Calculated properties

With vdW-DF-cx, we obtain for Pt2SSe3 [Pm] (remark: doubtful) a mean density of states in a window of roughly ±0.4 eV centred on EF of 0.209 states/eV per atom.

Calculations on Ag2CuAl9 [P4/mmm] ((001) in-plane biaxial strain of +2.4%) with WC yield a mean density of states in a window of roughly ±0.4 eV centred on EF of 0.357 states/eV per atom.

Calculations on rhombohedral Bi with DFT (PBEsol) (remark: doubtful) yield a mean density of states in a window of roughly ±0.4 eV centred on EF of 0.171 states/eV per atom.

With DFT (PBE), we obtain for In3B3Sb5As [P3m1] a mean density of states in a window of roughly ±0.4 eV centred on EF of 0.417 states/eV per atom.

With DFT-LDA, we obtain for WHf3S8 [Imm2] a mean density of states in a window of roughly ±0.4 eV centred on EF of 0.359 states/eV per atom.

With DFT-LDA, we obtain for ordered NiGe0.5Si0.5 [P21/m] ((001) in-plane biaxial strain of +2%) a mean density of states in a window of roughly ±0.4 eV centred on EF of 0.268 states/eV per atom, an E(ε) − E(0) of 8.581 meV per atom and an avg. in-plane stress (+ = tension) of 5.288 GPa.

Calculations on TaMo3S6Se2 [Pm] with GFN1-xTB (tight binding) yield a mean density of states in a window of roughly ±0.4 eV centred on EF of 0.343 states/eV per atom.

In the lab, Mn3AlC (perovskite type, Pm-3m) shows an ordered moment of 1.25 μB (for Mn). Calculations on Mn3AlC [Pm-3m] (FM) with rSCAN yield a mean density of states in a window of roughly ±0.4 eV centred on EF of 0.729 states/eV per atom, a spin polarization P close to the Fermi level of -38.15 % and a maximum local spin moment of 2.245 μB.

With r2SCAN meta-GGA, we obtain for Ti3CN2 [C2/c] a mean density of states in a window of roughly ±0.4 eV centred on EF of 0.330 states/eV per atom.

With r2SCAN+rVV10, we obtain for ZrNb4TaN6 [P3m1] a mean density of states in a window of roughly ±0.4 eV centred on EF of 0.402 states/eV per atom.

Calculations on Mo6Cu7 [R-3m] ((0001)-plane biaxial strain: +3%, cell clamped out of plane) with DFT (PBEsol) yield a mean density of states in a window of roughly ±0.4 eV centred on EF of 0.863 states/eV per atom, an E(ε) − E(0) of 34.76 meV per atom and an avg. in-plane stress (+ = tension) of 13.51 GPa.

With AM05, we obtain for Ba2YCu3O8 [P4/mmm] ((100) in-plane biaxial strain of +0.75%) a mean density of states in a window of roughly ±0.4 eV centred on EF of 0.576 states/eV per atom.

With optB88-vdW, we obtain for Ba2Fe4S3Se3 [Amm2] (under +3% shear between [010] and [001]) (remark: doubtful) a mean density of states in a window of roughly ±0.4 eV centred on EF of 0.662 states/eV per atom.

With vdW-DF-C09, we obtain for In3Al3N4P2 [Cm] a mean density of states in a window of roughly ±0.4 eV centred on EF of 0.080 states/eV per atom.

With DFT-LDA, we obtain for ScB7P8 [Pmm2] a mean density of states in a window of roughly ±0.4 eV centred on EF of 0.165 states/eV per atom.

Calculations on Sr3ZnIrO6 [R-3c] with DFT (PBEsol) (remark: doubtful) yield a mean density of states in a window of roughly ±0.4 eV centred on EF of 0.347 states/eV per atom and a spin polarization P close to the Fermi level of -40.97 %.

Calculations on rhombohedral Sb [R-3m] (started as R-3m) with PBEsol+D3(BJ) (remark: doubtful) yield a mean density of states in a window of roughly ±0.4 eV centred on EF of 0.207 states/eV per atom.

Calculations on TaS2 [C2/m] with optB88-vdW yield a mean density of states in a window of roughly ±0.4 eV centred on EF of 0.476 states/eV per atom.

With DFT-LDA, we obtain for TaIrNi [Pnma] a mean density of states in a window of roughly ±0.4 eV centred on EF of 0.775 states/eV per atom.

Calculations on SnPb5C4Ge2 [P3m1] with DFT (PBE) yield a mean density of states in a window of roughly ±0.4 eV centred on EF of 0.239 states/eV per atom.

Calculations on ordered Sn0.5Si4.5C [Cm] (-1% uniaxial strain parallel to [010]) with GFN1-xTB (tight binding) yield a mean density of states in a window of roughly ±0.4 eV centred on EF of 0.131 states/eV per atom, an E(ε) − E(0) of 0.841 meV per atom and a uniaxial stress (tension positive) of -1.178 GPa.

With TPSS, we obtain for WMoRuO9 [P4mm] (remark: doubtful) a mean density of states in a window of roughly ±0.4 eV centred on EF of 0.329 states/eV per atom.

With DFT (PBE), we obtain for Mo3O [P-31c] (at 4.5 GPa) a mean density of states in a window of roughly ±0.4 eV centred on EF of 0.805 states/eV per atom.

Calculations on cubic ReO3 [Pm-3m] (initial space group R-3c) with DFT (PBEsol) (remark: doubtful) yield a mean density of states in a window of roughly ±0.4 eV centred on EF of 0.213 states/eV per atom.

With GFN1-xTB (tight binding), we obtain for W2MoS9 [Cmmm] (external pressure of 1 GPa) a mean density of states in a window of roughly ±0.4 eV centred on EF of 0.501 states/eV per atom.

With DFT-LDA, we obtain for W2Mo2GeSi7 [Pm] a mean density of states in a window of roughly ±0.4 eV centred on EF of 0.140 states/eV per atom.

With DFT (PBE), we obtain for Ta3Nb5N8 [P3m1] (+1.5% uniaxial strain along [0001], other dimensions held) a mean density of states in a window of roughly ±0.4 eV centred on EF of 0.095 states/eV per atom.

Calculations on Rh6B2Sn5 [P-62m] with DFT (PBE) yield a mean density of states in a window of roughly ±0.4 eV centred on EF of 0.306 states/eV per atom.

Calculations on CeYIr6B4 [P6/mmm] (in the unit cell of CeYCo6B4) with DFT (PBEsol) yield a mean density of states in a window of roughly ±0.4 eV centred on EF of 0.415 states/eV per atom.

Calculations on Ru2P [Pnma] ((001) in-plane biaxial strain of -0.5%) with AM05 yield a mean density of states in a window of roughly ±0.4 eV centred on EF of 0.883 states/eV per atom.

Calculations on YHfCo11 [Imm2] (under +2.25% shear between [001] and [010]) with DFT (PBEsol) yield a mean density of states in a window of roughly ±0.4 eV centred on EF of 1.224 states/eV per atom, a spin polarization P close to the Fermi level of -55.13 %, a maximum local spin moment of 1.621 μB, an E(ε) − E(0) of 1.024 meV per atom and a shear stress τ of 1.182 GPa.

With vdW-DF, we obtain for NiPtAg2Au4 [P4/mmm] a mean density of states in a window of roughly ±0.4 eV centred on EF of 0.486 states/eV per atom.